HF2⁻-induced splitting of the B–O bond in the borosilicate glass model B(OH)2-OSi(OH)3 under aqueous conditions, explicit solvation by 3 further H2O, 1 mol dm⁻³ etchant, by an associative mechanism
functional: PBE0-D3(BJ)/SMD//B3LYP-D4
remark: this method missed its lab check; the change with temperature is unreliable; a lower path may exist
decadic logarithm of the Eyring–Polanyi rate per bond in s⁻¹ at 80 °C with etchant at 1 mol dm⁻³: 5.7

aqueous cleavage of the Si-Si bond of SiH(OH)-SiH2 in the ring SiH(OH)(SiH2)4 (a cluster model of amorphous silicon) by water, 3 additional explicit water molecules, pure water, direct pathway without an adduct
functional: r2SCAN-D4/SMD//B3LYP-D4
remark: this method missed its lab check; the change with temperature is unreliable
lg(k/s⁻¹) per bond from Eyring theory in pure H2O at 80 °C: -0.9
lg(k/s⁻¹) per bond from Eyring theory in pure H2O at 160 °C: 0.0

Ga-O bond breaking by acid hydrolysis (H3O⁺, aqueous) in the Ga(OH)2(H2O)-OGa(OH)2(H2O) cluster model of Ga2O3, reactants plus 3 explicit H2O, etchant conc. 1 M, hydrolysis route
functional: ωB97M-V/C-PCM//B3LYP-D4
remark: this method missed its lab check; the change with temperature is unreliable; the metal has fewer neighbors than in many solids, so may react far more easily than its film; the metal may hold too few waters; ωB97M-V's barriers on metals are below measured ones; forms with a further bridge, which can be much lower, were left out
decadic logarithm of the Eyring–Polanyi rate per bond in s⁻¹ at 80 °C with etchant at 1 mol dm⁻³: 8.4
decadic logarithm of the Eyring–Polanyi rate per bond in s⁻¹ at 160 °C with etchant at 1 mol dm⁻³: 7.1

oxidation of the Si-Si bond in the silicon cluster model SiH2(OH)-SiH(SiH3)2 by H2O2 in aqueous solution, extra explicit H2O: 3, etchant: 1 mol/L, reaction type: multistep oxidation
functional: LC-ωPBE-D3(BJ)/SMD//B3LYP-D4
remark: this method missed its lab check; the change with temperature is unreliable
decadic logarithm of the Eyring–Polanyi rate per bond in s⁻¹ at 80 °C with etchant at 1 mol dm⁻³: -5.5

the aqueous cleavage of the Ge-O bond of Ge(OH)2F-OSiH3 (a cluster model of SiGe's oxide) by acid hydrolysis with H3O⁺, 3 further explicit waters, etchant at 1 mol/L, associative path
functional: ωB97M-V/C-PCM//B3LYP-D4
remark: this method missed its lab check; the change with temperature is unreliable; probably too high, as the hydronium must stay beside the bond
decadic logarithm of the Eyring–Polanyi rate per bond in s⁻¹ at 80 °C with etchant at 1 mol dm⁻³: 2.5
decadic logarithm of the Eyring–Polanyi rate per bond in s⁻¹ at 160 °C with etchant at 1 mol dm⁻³: 2.3

the aqueous cleavage of the Ge-Ge bond of Ge(GeH3)(OH)2-GeH3 (a cluster model of germanium) by HF, 3 further explicit waters, etchant at 1 mol/L, associative path
functional: LC-ωPBE-D3(BJ)/SMD//B3LYP-D4
remark: this method missed its lab check; the change with temperature is unreliable; ωB97M-V's barriers for Ge and SiGe are far above those from measured etch rates
decadic logarithm of the Eyring–Polanyi rate per bond in s⁻¹ at 80 °C with etchant at 1 mol dm⁻³: -10.3

Ge–Cl bond cleavage in Ge(OH)3-Cl by F⁻ in aqueous solution, explicit solvation by 3 further H2O, 1 mol dm⁻³ etchant, by an associative mechanism
functional: r2SCAN-D4/SMD//B3LYP-D4
remark: this method missed its lab check; the change with temperature is unreliable
decadic logarithm of the Eyring–Polanyi rate per bond in s⁻¹ at 80 °C with etchant at 1 mol dm⁻³: 9.0

the aqueous cleavage of the Hf-O bond of Hf(OH)3-OAl(OH)2(H2O) (a cluster model of doped or mixed HfO2) by F⁻, 3 further explicit waters, etchant at 1 mol/L, a path on which the metal first binds the new group
functional: PBE0-D3(BJ)/SMD//B3LYP-D4
remark: this method missed its lab check; the change with temperature is unreliable; the metal has fewer neighbors than in many solids, so may react far more easily than its film; the metal may hold too few waters; ωB97M-V's barriers on metals are below measured ones; forms with a further bridge, which can be much lower, were left out
decadic logarithm of the Eyring–Polanyi rate per bond in s⁻¹ at 80 °C with etchant at 1 mol dm⁻³: 5.5

the aqueous cleavage of the Ge-H bond of Ge(SiH3)(OH)2-H (a cluster model of SiGe) by HF, 3 further explicit waters, etchant at 1 mol/L, direct path with no adduct
functional: DLPNO-CCSD(T)/CBS//B3LYP-D4 plus ωB97M-V/SMD solvation
remark: this method missed its lab check; the change with temperature is unreliable; a lower path may exist; ωB97M-V's barriers for Ge and SiGe are far above those from measured etch rates
decadic logarithm of the Eyring–Polanyi rate per bond in s⁻¹ at 80 °C with etchant at 1 mol dm⁻³: -8.3

cleavage of the Si–O bond by aqueous H2PO4⁻ in the Si(OSiH3)2(OH)-OSiH3 cluster model of SiO2, explicit solvation by 3 further H2O, 1 mol dm⁻³ etchant, by an associative mechanism
functional: ωB97M-V/C-PCM//B3LYP-D4
remark: this method missed its lab check; the change with temperature is unreliable
decadic logarithm of the Eyring–Polanyi rate per bond in s⁻¹ at 80 °C with etchant at 1 mol dm⁻³: 3.1
decadic logarithm of the Eyring–Polanyi rate per bond in s⁻¹ at 160 °C with etchant at 1 mol dm⁻³: 2.9

aqueous cleavage of the Si-P bond of SiH2(OH)-PH2 (a cluster model of phosphorus-doped silicon) by F⁻, explicit solvation by 3 further H2O, 1 mol dm⁻³ etchant, by an associative mechanism
functional: PBE0-D3(BJ)/SMD//B3LYP-D4
remark: this method missed its lab check; the change with temperature is unreliable
decadic logarithm of the Eyring–Polanyi rate per bond in s⁻¹ at 80 °C with etchant at 1 mol dm⁻³: 4.7

aqueous reaction of H3PO4 with Si(NH2)2F–NHSiH3 (a molecular model of silicon nitride) to cleave the Si–N linkage, 1 further explicit water, etchant at 1 mol/L, associative path
functional: PBE0-D3(BJ)/SMD//B3LYP-D4
remark: this method missed its lab check; the change with temperature is unreliable; probably overstates the barrier, as another protonated group would leave first; ωB97M-V's Si-N barriers are far below those from measured etch rates
decadic logarithm of the Eyring–Polanyi rate per bond in s⁻¹ at 80 °C with etchant at 1 mol dm⁻³: 8.0
decadic logarithm of the Eyring–Polanyi rate per bond in s⁻¹ at 160 °C with etchant at 1 mol dm⁻³: 8.8

reaction in water in which HF, acting with HCl, cleaves the Si–O bond of a Si(OH)3-OSi(OH)3 cluster used to model SiO2, 1 M pre-complexed etchant, +3 explicit H2O, associative route
functional: ωB97M-V/C-PCM//B3LYP-D4
remark: this method missed its lab check; the change with temperature is unreliable
log₁₀(k_TST/s⁻¹) per bond (80 °C, [preassociated etchant] = 1 M): 3.4

cleavage of the Ge–H bond in the germanium cluster model Ge(GeH3)(OH)2–H by HF in aqueous solution, explicit solvation by 3 further H2O, 1 mol dm⁻³ etchant, by an associative mechanism
functional: LC-ωPBE-D3(BJ)/SMD//B3LYP-D4
remark: this method missed its lab check; the change with temperature is unreliable; ωB97M-V's barriers for Ge and SiGe are far above those from measured etch rates
decadic logarithm of the Eyring–Polanyi rate per bond in s⁻¹ at 80 °C with etchant at 1 mol dm⁻³: -7.1

aqueous-phase reaction of H3PO4, aided by H3O⁺, with the silicon nitride model compound Si(NHSiH3)3-NH2 to break the Si–N bond, 1 M pre-complexed etchant, +3 explicit H2O, associative route
functional: LC-ωPBE-D3(BJ)/SMD//B3LYP-D4
remark: this method missed its lab check; the change with temperature is unreliable; ωB97M-V's Si-N barriers are far below those from measured etch rates
log₁₀(k_TST/s⁻¹) per bond (80 °C, [preassociated etchant] = 1 M): 10.2
log₁₀(k_TST/s⁻¹) per bond (160 °C, [preassociated etchant] = 1 M): 11.0

aqueous reaction Si(OH)2NH(SiH2NH)3 (ring cluster model of silicon nitride) + H3PO4 with Si–N cleavage at Si(OH)2-NH, explicit solvation by 3 further H2O, 1 mol dm⁻³ etchant, by an associative mechanism
functional: PBE0-D3(BJ)/SMD//B3LYP-D4
remark: this method missed its lab check; the change with temperature is unreliable; ωB97M-V's Si-N barriers are far below those from measured etch rates
decadic logarithm of the Eyring–Polanyi rate per bond in s⁻¹ at 80 °C with etchant at 1 mol dm⁻³: 5.5
decadic logarithm of the Eyring–Polanyi rate per bond in s⁻¹ at 160 °C with etchant at 1 mol dm⁻³: 4.8

Si-N bond breaking by acid hydrolysis (H3O⁺ in water, Si3N4 cluster model Si(NHSiH3)2(NH2)-NH2), explicit solvation by 3 further H2O, 1 mol dm⁻³ etchant, by an associative mechanism
functional: LC-ωPBE-D3(BJ)/SMD//B3LYP-D4
remark: this method missed its lab check; the change with temperature is unreliable; the vibrations don't confirm a saddle; ωB97M-V's Si-N barriers are far below those from measured etch rates
decadic logarithm of the Eyring–Polanyi rate per bond in s⁻¹ at 80 °C with etchant at 1 mol dm⁻³: 9.0
decadic logarithm of the Eyring–Polanyi rate per bond in s⁻¹ at 160 °C with etchant at 1 mol dm⁻³: 9.1

HF-induced splitting of GeCl3-OGeH3 (GeO2 model cluster) at its Ge–O bond with H3O⁺ as co-reactant under aqueous conditions, 1 M pre-complexed etchant, +3 explicit H2O, associative route
functional: ωB97M-V/C-PCM//B3LYP-D4
remark: this method missed its lab check; the change with temperature is unreliable
log₁₀(k_TST/s⁻¹) per bond (80 °C, [preassociated etchant] = 1 M): 2.3

cleavage of the Ge–Si bond by aqueous OH⁻ in the Ge(SiH3)2(OH)-SiH3 cluster model of SiGe, explicit solvation by 3 extra waters, 1 molar etchant, direct channel, not via an adduct
functional: r2SCAN-D4/SMD//B3LYP-D4
remark: this method missed its lab check; the change with temperature is unreliable; ωB97M-V's barriers for Ge and SiGe are far above those from measured etch rates
decadic logarithm of the Eyring–Polanyi rate per bond in s⁻¹ at 80 °C with etchant at 1 mol dm⁻³: -2.0

aqueous Si-Cl bond hydrolysis in the halogen-etched Si model cluster SiH2(SiH3)-Cl, associative pathway in pure water, 3 extra explicit H2O
functional: r2SCAN-D4/SMD//B3LYP-D4
remark: this method missed its lab check; the change with temperature is unreliable; rough, as its top isn't a saddle
lg(k/s⁻¹) per bond from Eyring theory in pure H2O at 80 °C: 8.4
lg(k/s⁻¹) per bond from Eyring theory in pure H2O at 160 °C: 8.0

Si(OSiH3)3-H + NH2O⁻ (Si-H cleavage in water, Si native oxide cluster model), explicit solvation by 3 further H2O, 1 mol dm⁻³ etchant, by an associative mechanism
functional: r2SCAN-D4/SMD//B3LYP-D4
remark: this method missed its lab check; the change with temperature is unreliable
decadic logarithm of the Eyring–Polanyi rate per bond in s⁻¹ at 80 °C with etchant at 1 mol dm⁻³: 6.5

NH3-mediated water attack that cleaves the Si–O bond of Si(CH3)3-OSiH3 (a molecular model of a low-κ organosilicate) in aqueous solution, explicit solvation by 3 extra waters, 1 molar etchant, direct channel, not via an adduct
functional: PBE0-D3(BJ)/SMD//B3LYP-D4
remark: this method missed its lab check; the change with temperature is unreliable
decadic logarithm of the Eyring–Polanyi rate per bond in s⁻¹ at 80 °C with etchant at 1 mol dm⁻³: -3.0

Si–Si bond oxidation in Si(OH)3-SiH3 (Si cluster model) by aqueous HO2⁻, extra explicit H2O: 4, etchant: 1 mol/L, reaction type: multistep oxidation
functional: LC-ωPBE-D3(BJ)/SMD//B3LYP-D4
remark: this method missed its lab check; the change with temperature is unreliable
decadic logarithm of the Eyring–Polanyi rate per bond in s⁻¹ at 80 °C with etchant at 1 mol dm⁻³: 2.5

splitting of Si(CH3)(OH)2–OH (a cluster mimicking low-k organosilica) at the Si–O bond by HF under aqueous conditions, explicit solvation by 3 further H2O, 1 mol dm⁻³ etchant, by an associative mechanism
functional: r2SCAN-D4/SMD//B3LYP-D4
remark: this method missed its lab check; the change with temperature is unreliable
decadic logarithm of the Eyring–Polanyi rate per bond in s⁻¹ at 80 °C with etchant at 1 mol dm⁻³: 1.5